Calculated properties

Compound  Symmetry  Case  Method  Remark  Result
bare Si(100) in the p(2×2) buckled-dimer reconstruction  -  O atom (in C5MoO5; bonded to C; O-C 1.15 Å; one of 3 alike) of reacted Mo(CO)6 (split into C5MoO5 (on Si) and CO (on Si)), coverage 0.85 per nm²  HSE06 ΔSCF on r2SCAN+rVV10 geometries  not checked against measurements; other products may be lower  core-level O 1s binding-energy shift (relative to O bonded to C in gaseous hexacarbonylmolybdenum) -1.43 eV
HfN  Fm-3m, #225  vacancy-assisted Ru migration, on Hf's site, paired with a vacancy of Hf  r2SCAN  not checked against measurements; a lower path may be missing; activation energies built on it missed their lab check  migration barrier (in all three dimensions) 2.71 eV; top of the highest hop in which the guest moves (above the lowest guest-vacancy pair) 2.71 eV
zinc-blende Ge₀.₅Si₀.₅  -  Bi-on-Si substitution (Bi_Si), ordered model, charge +1  HSE06  from a small supercell, whose images affect the defect strongly  distance from Bi to Ge (the 4 nearest Ge) 2.66 Å; stretching force constant between Bi and Ge (the 4 nearest Ge) 7.2 eV/Å²
Ta₂N  P-3m1, #164  Al randomly substituted for Ta, 3.0 per 100 lattice sites, or 5% of the Ta sites, atoms at rest, averaged over directions  PBEsol + Kubo-Greenwood  not checked against measurements  residual resistivity 26.2 μΩ cm; residual resistivity per defect concentration 8.6 μΩ cm per % of sites